## ZnAl4GeN6 [Cm], Zn_Al (q = 0) center (site 2 of 2), supercell size: 36 atoms
PBEsol results
remark: doubtful: the moment doesn't fit the electron count, so bands are partly filled on this k-mesh
net spin moment of the cell: 0.778 μB
largest spin moment on one atom: 0.131 μB

## InGa3Al4Se8 [P3m1], Pb_Ga center (site 3 of 3), 1 of 9 replaced
r²SCAN+rVV10 results
remark: doubtful
net spin moment of the cell: 0.260 μB
largest spin moment on one atom: 0.035 μB

## c-Zr3N4 [I-43d], Fe substituting for Zr, 1 in 12
TASK results
remark: doubtful: the moment doesn't fit the electron count, so bands are partly filled on this k-mesh
net spin moment of the cell: 4.22 μB
largest spin moment on one atom: 3.636 μB

## InAlPSb [R3m], Va_P (q = 0) center (next to 3 Al and 1 In), supercell size: 32 atoms
LDA results
remark: doubtful
net spin moment of the cell: 0.467 μB
largest spin moment on one atom: 0.136 μB

## AgNCO [R3m], Va_N (q = 0) center, supercell size: 32 atoms
PBEsol results
net spin moment of the cell: 0.985 μB
largest spin moment on one atom: 0.180 μB

## LiScNiSi [F-43m], Li_Si (q = 0) center, supercell size: 32 atoms
LDA results
net spin moment of the cell: 1.002 μB
largest spin moment on one atom: 0.086 μB

## In2GaAl3N6 [Pm], Va_In (q = 0) center (site 2 of 2), supercell size: 24 atoms
BEEF-vdW results
net spin moment of the cell: 3 μB
largest spin moment on one atom: 0.535 μB

## Cd2SnO4 [Pbam], Cr_Sn center, 1 of 4 replaced
PBEsol results
net spin moment of the cell: 1.938 μB
largest spin moment on one atom: 1.737 μB

## α-Cu3V2O8, Mn_Cu center (4-fold site), 1 of 6 replaced
r²SCAN+rVV10 results
net spin moment of the cell: 8 μB
largest spin moment on one atom: 3.386 μB

## ScNiF5 [C2/c], Va_Ni (q = 0) center, supercell size: 28 atoms
r²SCAN+rVV10 results
remark: not the ground state; doubtful: the run may have ended in a false, metastable or unconverged electronic or spin state
net spin moment of the cell: 8 μB
largest spin moment on one atom: 2.150 μB

## MgO, As_Mg center, 1 of 27 replaced
GAM results
net spin moment of the cell: 0.984 μB
largest spin moment on one atom: 0.312 μB

## 2H-WS2 [P63/mmc], Pb substituting for W, 1 in 8
r²SCAN+D3(BJ) results
remark: doubtful: the moment doesn't fit the electron count, so bands are partly filled on this k-mesh
net spin moment of the cell: 1.023 μB
largest spin moment on one atom: 0.185 μB